First-principles data

We ran RPBE//rev-vdW-DF2 on the dissociation of adsorbed COH into adsorbed CO and H on Rh(100) (remark: not checked against measurements) and found that its reaction energy (each species adsorbed separately) is -0.74 eV.
When the Rh_Ga defect in hexagonal GaN (charge 0, spin 1, about C3v symmetry, nucleus: Ga with 4 N at 1.94 to 1.95 Å, 6.39 Å from the atom with the most spin, mean of 6 alike) is calculated with r2SCAN on HSE06 geometries, the quadrupole coupling eQVzz/h of ⁶⁹Ga is 3.08 MHz and the net spin on the atom (in its Voronoi cell) is 0.001 electrons.
When the band of the Si-O stretch of OH bonded to Si (mixed with the bend of OH bonded to Si; motion of the slab's own bonds; the lower in wavenumber of 2 such; 2 modes per cell) at the reacting site before the step O-SiMe3* + AlMe2(OiPr) → O-AlMe(OiPr)* + SiMe4 (earlier: SiMe3(NMe2) binds at O-H and loses NMe2 as HNMe2) on α-cristobalite SiO2(101) surface with 4.9 single silanol groups per nm² (1.6 nm² surface cell) is calculated with DFT (PBEsol) (remark: not checked against measurements), the infrared intensity (per cell, field normal to the surface) is 250 km/mol.
We ran DD-PBE0 on HSE06 geometries on the Mn_Zr defect in baddeleyite (ZrO2) (charge -1, spin 2, about C1 symmetry, nucleus: O with 1 Mn at 1.89 Å and 2 Zr at 2.06 to 2.15 Å, 1.89 Å from the atom with the most spin) and found that its isotropic ¹⁷O hyperfine coupling a is 1.07 MHz, its axial ¹⁷O hyperfine coupling b (A∥ = a + 2b) is 2.15 MHz, its quadrupole coupling eQVzz/h of ¹⁷O is -3.21 MHz and its net spin on the atom (in its Voronoi cell) is 0.013 electrons.
We ran r2SCAN molecular dynamics on one impact of a neutral 25 eV Ar atom on single WS2 sheet (normal incidence, impact line 0.49 Å from a top S atom and 1.42 Å from a W atom 1.6 Å below the top, slab at 0 K, at peak force on the projectile) (remark: one trajectory, not a mean) and found that its force on the projectile is 27.2 eV/Å, its distance from the projectile to the nearest S atom is 1.63 Å, its depth of the projectile (below the host's highest atom, negative above it) is -1.24 Å and its kinetic energy of the projectile is 8.34 eV.
We ran HSE06 on r2SCAN geometries on an O atom (bonded to 2 Ga and 1 Zn; to 2 Ga and 2 Zn without the defect; 1.80 Å from the defect) at an O vacancy holding two H (charge +2; as one H on metal and a hydroxyl; the missing O was bonded to 2 Ga and 1 Zn; nearest metals Ga at 1.6 Å, Zn at 2.7 Å, Ga at 2.8 Å, Ga at 2.8 Å and Ga at 3.1 Å) in amorphous 1:2:1 indium-gallium-zinc oxide (remark: such values missed their lab check; a learned potential made the glass; the sign means little, as η is near 1) and found that its quadrupole coupling C_Q of ¹⁷O is -3.68 MHz.
We ran r2SCAN+rVV10 on the reaction Cl* + H* → HCl(g) (recombinative desorption) at neighbouring atoms of two dimers in one row (Ge-Cl and Ge-H) on otherwise clean Ge(001)-2×1 in which one Ga atom replaces the first atom's dimer partner (2.56 nm² supercell) (remark: not checked against measurements) and found that its reaction energy (to the separated products) is 1.87 eV, its reaction energy (to the adsorbed products, before desorption) is 1.80 eV and its desorption energy of the gaseous product is 0.08 eV.
When the reaction ZnEt2 → ZnEt* + Et* (dissociative adsorption) on adsorbate-free InP(110) (1.47 nm² supercell) is calculated with r2SCAN+rVV10 (remark: this method missed its lab check on barriers), the activation barrier (from the adsorbed state) is 0.28 eV, the transition-state energy (relative to the separated reactants) is -0.91 eV, the reverse barrier is 0.54 eV and the overall barrier (largest rise from any state to a later one) is 0.28 eV.
When an O atom (bonded to 4 In; 3.19 Å from the defect) at an O vacancy holding one H (charge -1; as H on metal; the missing O was bonded to 4 In; nearest metals In at 1.7 Å, In at 2.3 Å, In at 2.4 Å, In at 2.7 Å and In at 3.2 Å) in In-Ga-O in the amorphous phase (In:Ga at. ratio 3:1) is calculated with DFT (r2SCAN) (remark: such values missed their lab check; a learned potential made the glass; it may ionize in a larger cell; metals trap two of the electrons, and in HSE06 such forms are almost never as stable as charge +1), the quadrupole coupling C_Q of ¹⁷O is 3.72 MHz and the field-gradient asymmetry η is 0.70.
When the ligand transfer F* + SnCl4 → Cl* + SnFCl3, which hands Cl to a top La atom (originally bonded to 9 F) on LaF3(0001) (1.33 nm² cell) is calculated with transition-state theory on ωB97M-V//r2SCAN+rVV10 (remark: r2SCAN+rVV10 missed its lab check on barriers; a lower path may exist; the products lie above the transition state), the log10 of the rate of crossing the barrier in s⁻¹ (from the gas at 1 Torr, per free site, 250 °C) is 1.7, the log10 of the rate of crossing the barrier in s⁻¹ (from the gas at 1 Torr, per free site, 350 °C) is 1.5, the log10 of the rate constant of crossing the barrier in s⁻¹ (from the adsorbed state, 150 °C) is 0.2, the log10 of the rate constant of crossing the barrier in s⁻¹ (from the adsorbed state, 250 °C) is 2.5 and the log10 of the rate constant of crossing the barrier in s⁻¹ (from the adsorbed state, 350 °C) is 4.0.
We ran B2GP-PLYP-D3(BJ)//ωB97X-D3(BJ) on the gas-phase dissociative ionization e⁻ + VCl3(NEt2) → VCl3 + NEt2⁺ (rearranged) + 2 e⁻ (remark: not checked against measurements; spin-contaminated) and found that its thermochemical threshold energy at 0 K is 7.37 eV.
When 4H-SiC (P63mc) with Be on 1.56% of the C sites (7.6×10²⁰ cm⁻³) (periodic array of neutral dopants, site beside 4 Si (quasi-cubic), at the undoped r2SCAN lattice, site symmetry 3m, no spin-orbit coupling) is calculated with TASK on r2SCAN geometries (remark: not checked against measurements; another form is close in energy, and other methods may prefer it), the magnetic moment per dopant is 2 μB, the magnetic moment on Be is 0.41 μB and the magnetic moment on Be's neighbors is 0.41 μB.
We ran rev-vdW-DF2//r2SCAN+rVV10 on the reaction NH3(g) → NH2* + H* (dissociative adsorption; NH2 goes to the In atom and H to the N atom) at two bonded surface atoms (bare In and bare N) on clean GaN(10-10) surface (1.32 nm² supercell) (remark: r2SCAN+rVV10 missed its lab check on barriers) and found that its activation barrier (from the adsorbed state) is 0.83 eV, its transition-state energy (relative to the separated reactants) is -0.70 eV and its reverse barrier is 1.12 eV.
We ran transition-state theory on r2SCAN+rVV10 on the reaction Si-Si + HCl → Si-Cl + H-Si of one molecule with one Si-Si bond in a-SiOₓ (x = 1.5, Si44O66 model) (reaction at one typical bond 2.37 Å long, with 3 O and 1 Si around the attacked silicon and 2 O and 2 Si around the outgoing one, whose remaining bonds lie 99°, 109° and 117° from the reacting bond) (remark: not checked against measurements; the glass is a bond-switching model; other bonds change too; no tunnelling or back reaction) and found that its log10 of the prefactor in s⁻¹ (including the zero-point term, 25 °C) is 13.5, its log10 of the rate constant in s⁻¹ (once the molecule is beside the bond, 400 °C) is 5.0, its log10 of the rate per bond in s⁻¹ (in equilibrium with the gas at 1 bar, 400 °C) is -8.9, its log10 of the prefactor in s⁻¹ (including the zero-point term, 400 °C) is 13.1, its log10 of the rate constant in s⁻¹ (once the molecule is beside the bond, 900 °C) is 8.3 and its log10 of the rate per bond in s⁻¹ (in equilibrium with the gas at 1 bar, 900 °C) is -2.7.
We ran r2SCAN ΔSCF on r2SCAN+rVV10 geometries on a surface Hf atom (bonded to 6 O, and to F of the adsorbate; 3.3 Å below the adsorbate-free surface's top heavy atom) beside intact adsorbed SF4 on OH-terminated amorphous HfO2 (6.7 OH nm⁻²) (adsorbate coverage of 0.84 per nm²) (remark: its lab check passed, but had no case like this; one small patch, and a learned potential made the glass; its calibration, in a metal, may not carry over; less sure for a transition metal in a compound) and found that its core-level Hf 4f7/2 binding energy (from the vacuum level of the adsorbate-free surface, calibrated to one measured line) is 20.87 eV.
When the reaction Y-O + NH3 → Y-NH2 + H-O of one molecule with one Y-O bond in amorphous Y2O3 (at one 2.12 Å bond picked for a low transition state, with the attacked Y bonded to 5 O, and the leaving O to 4 Y at angles of 96°, 98° and 160° to the bond, at the transition state) is calculated with r2SCAN+rVV10 (remark: a learned potential made the glass; other bonds change too; the attacked bond doesn't fully break), the imaginary wavenumber with the rest of the glass held still is 692 cm-1, the distance from the attacked Y to the leaving O is 2.36 Å, the distance from the attacked Y to the molecule's N is 2.61 Å, the distance from the molecule's N to the transferred H is 1.24 Å and the distance from the leaving O to the transferred H is 1.29 Å.